Calculated properties

AgMo3O10 (P2/c) by r2SCAN+U -> heat of formation -1.62 eV/atom
NiAs-type AlAs (P63/mmc) by r2SCAN meta-GGA -> magnetic moment 0.00 μB per atom